DFT results

Compound	Space group	Functional	Result
Sc$_{2}$CoAu	P4/mmm, no. 123	r2SCAN meta-GGA	maximum spin moment within an atomic sphere 1.47 μB
RbUOS$_{2}$	P2$_{1}$/m, no. 11	r²SCAN+rVV10	maximum spin moment within an atomic sphere 0.82 μB
VTeSe	C2/m, no. 12	r²SCAN+rVV10	maximum spin moment within an atomic sphere 1.39 μB
NaNi2P3O10	P21/m	r²SCAN+U	maximum spin moment within an atomic sphere 1.75 μB; average spin splitting in the highest 1 eV of occupied states 0.015 eV; splitting between spin-up and spin-down bands averaged over the bottom 1 eV of empty states 0.002 eV; energy by which the best altermagnetic configuration is favored over the best non-altermagnetic one 0.0 meV per magnetic atom
SrRuTaO$_{6}$	P312, no. 149	r2SCAN meta-GGA	maximum spin moment within an atomic sphere 1.61 μB
CrPSeS$_{3}$	C2/m, no. 12	r²SCAN+rVV10	maximum spin moment within an atomic sphere 2.77 μB
PaMoO$_{5}$	C2/c, no. 15	r2SCAN meta-GGA	maximum spin moment within an atomic sphere 0.45 μB
C$_{9}$H$_{4}$FeN$_{2}$O$_{4}$	P2$_{1}$/c, no. 14	r²SCAN+rVV10	maximum spin moment within an atomic sphere 3.32 μB; energy by which the best altermagnetic configuration is favored over the best non-altermagnetic one -0.1 meV per magnetic atom